Computed values

GaSiO3 in P-31m by DFT (LDA) (remark: doubtful: it includes the strain energy of another functional's geometry) -> ΔHf -2.6 eV atom⁻¹
hexagonal delafossite ScCuO₂, germanium dopant on an oxygen site (GeO), 1-in-16 replacement by DFT (PBEsol) -> calculated max. energy gap near EF 0.842 eV, calculated energy of the lowest unoccupied state relative to the highest occupied state 0.000 eV; vs measured: undoped ScCuO2 (phase not stated): optical gap = 3.3 eV
K₃ReC₄N₄O₂ in P1̄, #2, neutral vacant oxygen site (VO), vs. pure elements, 28 atoms/cell by DFT (r2SCAN) -> defect formation energy 3.8 eV
In₂Al₂AsSb₃(010) surface in P1, #1, 6.6 Å thin film by hybrid DFT (HSE06) -> calculated minimum vertical band gap 0.859 eV
LiSr₂Fe₂N₃ in C2/c, #15, neutral vacant strontium site (VSr), supercell of 32 atoms by HSE12s -> net magnetic moment of the simulation cell (spin only) 0.000 μB, highest spin magnetic moment among all atomic sites 2.993 μB
In₂AlSb₃ in Cm, #8 by DFT (PBEsol) -> electronic DOS in a window of about ±0.2 eV centered on the Fermi energy 0.409 states/eV per atom
MgCo₃O₆ in C2/m, #12, nickel dopant on a cobalt site (NiCo) (site 1 of 2), 1-in-9 replacement by DFT (PBEsol) -> electronic DOS in a window of about ±0.4 eV centered on the Fermi energy 0.706 states/eV per atom, degree of spin polarisation around EF -28.43 %, net magnetic moment of the simulation cell (spin only) 1.933 μB, highest spin magnetic moment among all atomic sites 0.252 μB
rhombohedral strontium uranate by DFT (r2SCAN) -> lattice parameter a 3.921 Å, c-axis lattice parameter 18.55 Å, ρ_calc 7.858 g cm⁻³, average distance from each atom to its closest neighbor 2.178 Å, average distance from Sr to its 8 nearest neighbors 2.545 Å; vs measured: a = 3.99, c = 18.37 Å
V₁₁Ru in C2/m, #12, hafnium dopant on a vanadium site (Hf_V) (site 3 of 5), 1-in-22 replacement by DFT (r2SCAN) (remark: doubtful: it includes the strain energy of another functional's geometry) -> energy of substitution 1.0 eV
K₂BaMgP₂O₈ in P3̄m1, #164, tin dopant on a phosphorus site (SnP), 1-in-6 replacement by HSE06@PBE -> calculated max. energy gap near EF 3.650 eV, calculated energy of the lowest unoccupied state relative to the highest occupied state 2.116 eV, net magnetic moment of the simulation cell (spin only) 1 μB, highest spin magnetic moment among all atomic sites 0.341 μB
In5AlAs2Sb4 in Pm, neutral In vacancy (site 4 of 5), 24-atom cell by DFT (PBEsol) -> calculated energy of the lowest unoccupied state relative to the highest occupied state 0.000 eV
HgTeCl in P1̄, #2, sheet, number of layers: 3 by r2SCAN+D3(BJ)+SOC -> reciprocal of the direction-averaged inverse hole effective mass 0.281 mₑ
RuRh₂Co₂ in P3m1, #156, gold dopant on a cobalt site (AuCo) (next to 9 Co and 3 Rh), x_Au = 25% by PBEsol+DMFT -> largest long-lived d-shell local moment in the paramagnetic state 1.154 μB, largest equal-time local magnetic moment of any d shell 1.742 μB
Pd₈Cu₂In(100) surface in C2/m, #12, 19.8 Å thin film by DFT (r2SCAN) -> average distance from each atom to its closest neighbor 2.641 Å, height difference between the highest and lowest nuclei in the film 18.73 Å, shortest interatomic contact 2.499 Å
WRh₂Cu in I4/mmm, #139 by MS1 -> electronic DOS in a window of about ±0.2 eV centered on the Fermi energy 0.422 states/eV per atom, mean Fermi velocity ⟨vF⟩ 5.774 10⁵ m/s
TiVMoCo in P4mm, #99 by HISS -> electronic DOS in a window of about ±0.4 eV centered on the Fermi energy 0.422 states/eV per atom
VNi₂Si₃ in P4̄m2, #115 by DFT (PBEsol) -> electronic DOS in a window of about ±0.4 eV centered on the Fermi energy 0.655 states/eV per atom
ZrTa5Mo6 in C2/m, neutral Ta vacancy (site 2 of 3), 24-atom cell, from the pure elements by optB88-vdW (remark: doubtful: it includes the strain energy of another functional's geometry) -> defect formation energy 4.3 eV
Cu₂Al₃(112̄0) surface in P3̄m1, #164, 4.1 Å thin film by hybrid DFT (HSE06) (remark: doubtful: it includes the strain energy of another functional's geometry) -> E_surf 1.0 J/m2
BaCaCoWO₆ in F4̄3m, #216 by PET-OMat-S (machine-learned potential) (remark: doubtful: the cell and its end members may not have kept one structure) -> mixing enthalpy with respect to Fm3̄m Ba₂CoWO₆ and Fm3̄m Ca₂CoWO₆ 18.61 meV/atom
In2Al3P3As2 in Imm2, Sn substituting for Al (site 2 of 3), 1 in 15 by DFT (PBEsol) -> energy of substitution 1.7 eV
Mg₂Pd₂Ag₉Au₃ in Amm2, #38 by DFT (PBEsol) -> volume per atom 16 Å³ per atom
Mn2CoNi in C2/m by DFT (r2SCAN) -> vt (polycrystal) 3.876 km/s, elastic Debye temperature θD 594.0 K
Ca4FeO5 in I4/m by DFT (r2SCAN) -> lattice parameter a 7.392 Å, c-axis lattice parameter 4.723 Å, ρ_calc 3.811 g cm⁻³, average distance from each atom to its closest neighbor 2.268 Å, shortest interatomic contact 2.234 Å